r²SCAN+rVV10 run on a single Sb adatom at an A step (with a square microfacet) of Pt(111) (remark: this method missed its lab check on barriers; the slab's magnetism may be an artefact) finished: terrace hopping barrier, upper terrace = 0.296 eV, hop barrier for an adatom attached at the step's foot, moving along the step = 0.664 eV, downhill hopping barrier across the step, from the upper edge = 0.617 eV, additional step-edge barrier for hopping down, taken as descent saddle energy minus terrace saddle energy = 0.218 eV, step-down diffusion barrier via atomic exchange, relative to the upper-edge site = 0.544 eV, EES (exchange), descent saddle relative to terrace saddle = 0.145 eV
RPBE run on isolated Mo adatom at a close-packed step edge of V(110) (remark: the same calculation in r2SCAN+rVV10 missed its lab check on barriers; the adatom is metastable, as it's lower once it enters or rearranges the surface) finished: terrace hopping barrier, upper terrace = 0.225 eV, hop barrier for an adatom attached at the step's foot, moving along the step = 0.249 eV, downhill hopping barrier across the step, from the upper edge = 1.479 eV, additional step-edge barrier for hopping down, taken as descent saddle energy minus terrace saddle energy = 1.308 eV, step-down diffusion barrier via atomic exchange, relative to the upper-edge site = 0.094 eV, EES (exchange), descent saddle relative to terrace saddle = -0.078 eV
r²SCAN+rVV10 run on Pd/Ag(111) (single adatom, B step, triangular microfacet) (remark: this method missed its lab check on barriers) finished: terrace hopping barrier, upper terrace = 0.042 eV, hop barrier for an adatom attached at the step's foot, moving along the step = 0.419 eV, downhill hopping barrier across the step, from the upper edge = 0.712 eV, additional step-edge barrier for hopping down, taken as descent saddle energy minus terrace saddle energy = 0.660 eV, step-down diffusion barrier via atomic exchange, relative to the upper-edge site = 0.040 eV, EES (exchange), descent saddle relative to terrace saddle = -0.011 eV
RPBE run on a single Ta adatom at an A step (with a square microfacet) of Ir(111) (remark: the same calculation in r2SCAN+rVV10 missed its lab check on barriers) finished: terrace hopping barrier, upper terrace = 0.551 eV, hop barrier for an adatom attached at the step's foot, moving along the step = 0.974 eV, downhill hopping barrier across the step, from the upper edge = 1.176 eV, additional step-edge barrier for hopping down, taken as descent saddle energy minus terrace saddle energy = 0.627 eV, step-down diffusion barrier via atomic exchange, relative to the upper-edge site = 0.596 eV, EES (exchange), descent saddle relative to terrace saddle = 0.047 eV
RPBE run on a single Cr adatom at a B step (with a triangular microfacet) of Hf(0001) (remark: the same calculation in r2SCAN+rVV10 missed its lab check on barriers; the search for paths was incomplete; a saddle lies slightly off the traced path) finished: terrace hopping barrier, upper terrace = 0.066 eV, hop barrier for an adatom attached at the step's foot, moving along the step = 0.206 eV, downhill hopping barrier across the step, from the upper edge = 0.975 eV, additional step-edge barrier for hopping down, taken as descent saddle energy minus terrace saddle energy = 0.977 eV, step-down diffusion barrier via atomic exchange, relative to the upper-edge site = 0.664 eV, EES (exchange), descent saddle relative to terrace saddle = 0.666 eV
r²SCAN+rVV10 run on isolated Pt adatom at the A-type step (square microfacet) of Os(0001) (remark: this method missed its lab check on barriers) finished: terrace hopping barrier, upper terrace = 0.418 eV, hop barrier for an adatom attached at the step's foot, moving along the step = 0.982 eV, downhill hopping barrier across the step, from the upper edge = 0.431 eV, additional step-edge barrier for hopping down, taken as descent saddle energy minus terrace saddle energy = -0.314 eV
DFT (PBEsol) run on isolated Mg adatom at the A-type step (square microfacet) of Pd(111) (remark: the same calculation in r2SCAN+rVV10 missed its lab check on barriers) finished: terrace hopping barrier, upper terrace = 0.079 eV, hop barrier for an adatom attached at the step's foot, moving along the step = 0.319 eV, downhill hopping barrier across the step, from the upper edge = 0.531 eV, additional step-edge barrier for hopping down, taken as descent saddle energy minus terrace saddle energy = 0.552 eV, step-down diffusion barrier via atomic exchange, relative to the upper-edge site = 0.534 eV, EES (exchange), descent saddle relative to terrace saddle = 0.555 eV
r²SCAN+rVV10 run on a single Pd adatom at an A step (with a square microfacet) of Cu(111) (remark: this method missed its lab check on barriers) finished: terrace hopping barrier, upper terrace = 0.066 eV, hop barrier for an adatom attached at the step's foot, moving along the step = 0.385 eV, downhill hopping barrier across the step, from the upper edge = 0.831 eV, additional step-edge barrier for hopping down, taken as descent saddle energy minus terrace saddle energy = 0.750 eV, step-down diffusion barrier via atomic exchange, relative to the upper-edge site = 0.273 eV, EES (exchange), descent saddle relative to terrace saddle = 0.192 eV